Simulation summary

We ran r2SCAN meta-GGA on orthorhombic AuCu2Al (#47) and found that its calculated band gap is 0.0 eV.
When Rb2K2CdP2 (R-3m) is calculated with DFT (PBEsol), the effective mass of electrons is 0.26 m_0.
When monoclinic Au2ZnSnS3Te (#8) (using the Au2CdSnS3Te cell parameters) is calculated with WC, the density of states N(E) averaged over approximately EF ± 0.2 eV is 0.261 states/eV per atom.
We ran MACE-MPA-0 (machine-learned potential) on Li2In2STe3 (C2) and found that its cell volume per atom is 31 Å^3/atom.